4H-SiC [P6$_{3}$mc], sulfur–gallium complex (S$_{C}$–Ga$_{Si}$), polytype 4H, total charge Q = 0, local symmetry Cs
functional: r2SCAN
mean distance from S to 2 Si neighbours (for the defect's S, 96-site cell, one k-point): 2.155 Å
net spin moment: 1 μB